Calculated properties

HISS gives the Au2 Ba1 Mg1 Zn2 (10-10) surface (P-3m1, trigonal) (3.9 Å thick layer) (remark: doubtful: it includes the strain energy of another functional's geometry) a surface energy per unit area of 0.9 J/m2.